DFT results

Compound, Symmetry, Case, Functional, Remark, Workfunction [eV]
W2NiB2, Immm, "(010) face, film 6.8 angstroms in thickness", DFT-HSE06, doubtful, 5.05
BaMgAu2Ga, I-4m2, "(100) face, film 8.9 angstroms in thickness", DFT-PBEsol, -, 3.26
MgHfSn2, R-3m, "(10-10) face, film 8.6 angstroms in thickness", HSE12, -, 3.79
HfTi3Bi2P2, P3m1, "(11-20) face, film 7.3 angstroms in thickness", BEEF-vdW, -, 4.39
Ti3InN, C2/m, "(010) face, film 8.3 angstroms in thickness", vdW-DF-cx, -, 3.44
V2CGe, R3m, "(11-20) face, film 5.9 angstroms in thickness", DFT-HSE06, -, 3.95
MnGa12, Im-3, "(001) face, film 7.5 angstroms in thickness", DFT-HSE06, -, 4.17
Sr2Sb, I4/mmm, "(100) face, film 9.9 angstroms in thickness", WC, -, 1.30
Nb5VW4, P4/mmm, "(101) surface, 9.4 Å film", r2SCAN+rVV10, -, 3.93
ScPd7As2, I4/mmm, "(100) face, film 6.0 angstroms in thickness", DFT-r2SCAN, -, 4.37
Zr2AlN, R-3m, "(11-20) face, film 4.8 angstroms in thickness", DFT-r2SCAN, -, 3.39
Pt5In, -, "(010) surface slab, thickness ≈ 12 Å, Cu substituted for the outermost Pt", DFT-r2SCAN, -, 4.05
WCr3, -, "(110) surface slab, ~8 Å thick", DFT (LDA), -, 5.07
Mg4RhNi, I422, "(100) face, film 6.2 angstroms in thickness", DFT-HSE06, -, 3.45
NbWSi2C4, P3m1, "(11-20) face, film 6.3 angstroms in thickness", DFT-r2SCAN, -, 4.25
MnIr4, I4/m, "(001) surface, 5.7 Å film", DFT-PBEsol, not the ground state, 5.30
Rh2AsBi, P2_1/c, "(100) face, film 7.6 angstroms in thickness", WC, -, 4.37
gamma-SrRh2As2, -, "(100) face, film 8.1 angstroms in thickness", r2SCAN+SOC, -, 3.95
TaIr5, Cmmm, "(100) surface, 5.8 Å film", r2SCAN+SOC, -, 5.09
PdNi3GeSi, P3m1, "(11-20) face, film 4.0 angstroms in thickness", DFT-r2SCAN, -, 4.88
Fe7Co2, P-3m1, "(0001) face, film 21.8 angstroms in thickness", DFT (LDA), -, 4.29
Zr2Ni7, C2/m, "(001) face, film 17.9 angstroms in thickness", SOGGA, -, 4.86
Ge2C, I4_1/amd, "(110) face, film 14.7 angstroms in thickness", DFT-HSE06, -, 5.08
Pd8Au, I4/mmm, "(100) surface, 4.1 Å film", WC, -, 4.53
Ca6GaAl, I4/mmm, "(100) face, film 7.9 angstroms in thickness", DFT-r2SCAN, -, 3.00
In3Sb2, P-3m1, "(10-10) face, film 12.7 angstroms in thickness", DFT-HSE06, -, 4.28
Ca2Ag3In2, C2/m, "(100) face, film 10.2 angstroms in thickness", DFT-PBEsol, doubtful: this method may have relaxed the cell to another structure than the given one, 3.20
LaY2Sc2, P4/mbm, "(101) face, film 11.5 angstroms in thickness", DFT-r2SCAN, -, 2.99
half-Heusler ZrRuSb, -, "(110) face, film 6.6 angstroms in thickness", r2SCAN+SOC, -, 3.85
RuIr3, P6_3/mmc, "(10-11) face, film 9.6 angstroms in thickness", DFT-PBEsol, -, 4.98
CoPdZn2, P4/mmm, "(110) face, film 4.1 angstroms in thickness", DFT-r2SCAN, -, 4.41
VSnS4, Imma, "(110) face, film 7.4 angstroms in thickness", DFT (LDA), -, 5.82